Calculated properties

hydroxylated bixbyite Y2O3(111), with 3.1 bridging OH per nm², after replacing 3.1 OH per nm² by Br, 1.94 nm² cell by HSE06//r2SCAN+rVV10 -> surface-modification-induced change in vacuum level relative to the electrostatic potential at the slab center 1.90 eV
amorphous mixed oxide of indium, gallium and zinc in the atomic proportions 1:2:1, O atom (bonded to 3 In and 1 Zn; 3.23 Å from the defect) at interstitial H (charge +1; as a hydroxyl; nearest metals Ga at 2.5 Å, In at 2.7 Å, In at 3.0 Å, Zn at 3.0 Å and Ga at 3.1 Å) by HSE06 on r2SCAN geometries (remark: such values missed their lab check; a learned potential made the glass; the sign means little, as η is near 1) -> ¹⁷O quadrupole coupling constant (C_Q) 1.80 MHz
RuAl in Pm3̄m, no. 221, free-standing [111] nanowire (d = 0.44 nm), modeled as a periodic Al₃Ru₃ cell of 6 atoms by PBEsol on rescaled r2SCAN geometries -> maximum atomic magnetic moment 0.70 Bohr magnetons, Σμ_i over all atoms in the 6-atom cell 2.04 Bohr magnetons
carbon-doped oxide (SiCOH) with one CH3 for every three Si (amorphous Si₃₀C₁₀O₅₅H₃₀ model), reaction Si-CH3 + H2S → Si-SH + CH4 of one molecule with one Si-CH3 bond, initial state with the molecule beside one typical 1.84 Å bond, which joins the target Si (neighbors: 3 O, 1 C) to the leaving C (neighbors: 3 H, 1 Si, angles to this bond 110°, 111° and 111°) by r2SCAN+rVV10 (remark: the glass is a bond-switching model) -> Si(attacked)–C(leaving) distance 1.84 Å, distance from the molecule-derived S to the attacked Si site 5.67 Å, distance between the attacking molecule's sulfur and the transferring hydrogen 1.34 Å, d(C_leaving–H_transferred) 3.19 Å
amorphous mixed oxide of indium, gallium and zinc in the atomic proportions 10:1:1, O atom (bonded to 3 In; 2.96 Å from the defect) at two interstitial H from a split H2 (charge 0; as one H on metal and a hydroxyl; the metals nearest to either H are In at 1.9 Å, In at 2.0 Å, In at 2.5 Å, In at 2.6 Å and In at 2.7 Å) by HSE06 on r2SCAN geometries (remark: such values missed their lab check; a learned potential made the glass) -> ¹⁷O quadrupole coupling constant (C_Q) 3.83 MHz
bimolecular gas-phase exchange AlF₃ + In(CH₃)₃ → Al(CH₃)F₂ + In(CH₃)₂F by collision-limit rate theory on CCSD(T)//ωB97X-D3(BJ) (remark: not checked against measurements; no saddle was found, and the real rate may be far lower; the pair may be trapped as a complex) -> upper bound on log10 k_HPL at 100 °C (k in cm³/molecule/s) -16.8, upper bound on log10 k_HPL at 200 °C (k in cm³/molecule/s) -15.2, upper bound on log10 k_HPL at 300 °C (k in cm³/molecule/s) -14.1, upper bound on log10 k_HPL at 400 °C (k in cm³/molecule/s) -13.3
Ge/Ce co-doped tetragonal ZrO₂ (P42/nmc) with 3.12% Ge and 3.12% Ce on the cation sites, fully relaxed, single Zr₃₀GeCeO₆₄ SQS by DFT (r2SCAN) (remark: the same calculation in r2SCAN+rVV10 missed its lab check) -> one third of the trace of the static dielectric tensor at fixed strain 47.5, lowest principal clamped static permittivity ε^S 19.5, intermediate principal static dielectric constant at constant strain 61.3, largest principal static dielectric constant at fixed strain 61.8
rutile GeO₂ in P4₂/mnm, no. 136, As–N complex (As_Ge–N_O), charge +1, spin 1/2, about Cs symmetry, nucleus: Ge with 5 O at 1.85 to 1.94 Å and 1 N at 1.93 Å, 1.93 Å from the atom with the most spin by r2SCAN on HSE06 geometries -> germanium-73 quadrupole coupling constant (QCC) 30.8 MHz, atomic spin population (Voronoi partitioning) -0.008 electrons